formula	system	method	remark	d(Ge-H), q = 0 [Å]	harmonic Ge-H stretching-mode wavenumber (q = 0) [1/cm]	Ge-H stretch wavenumber with anharmonic correction, charge 0 [1/cm]	harmonic ν(Ge-D) at q = 0 [1/cm]	anharmonic fundamental Ge–²H stretch wavenumber, charge state 0 [1/cm]
a Ge dangling bond (backed by two Ge and one O) with added H near the interface of Al2O3 on Ge(001)	0.2 Å into the Ge from interface 2, the lower (001) face of Ge against Al2O3	r2SCAN	one site in one model; this method missed its lab check	1.505	2228	2149	1587	1547
Ge dangling bond (backed by three Ge) with added H near the interface of nitrided GeO2 on Ge(001)	0.9 Å from interface 1 on the Ge side	r2SCAN	one site in one model; this method missed its lab check	1.524	2129	2056	1516	1479
a Ge dangling bond (backed by two Ge and one Si) with added H near the interface of SiO2 on relaxed Si0.25Ge0.75(001)	0.5 Å into the Si0.25Ge0.75 from interface 2	r2SCAN	one site in one model; this method missed its lab check	1.524	2139	2074	1523	1490
a Ge dangling bond (backed by three Ge) with added H near the interface of HfO2 on Ge(001)	0.4 Å into the Ge from interface 1, the upper (001) face of Ge against HfO2	r2SCAN	one site in one model; this method missed its lab check	1.517	2129	2022	1516	1463
Ge dangling bond (backed by two Si and one Ge) with added H near the interface of SiO2 on relaxed Si0.5Ge0.5(001)	in the Si0.5Ge0.5, 1.4 Å away from interface 1	r2SCAN	one site in one model; this method missed its lab check	1.522	2159	2099	1538	1507
a Ge dangling bond (backed by three Si) with added H near the interface of SiO2 on relaxed Si0.75Ge0.25(001)	0.6 Å into the Si0.75Ge0.25 from interface 2	r2SCAN	one site in one model; this method missed its lab check	1.523	2146	2085	1529	1497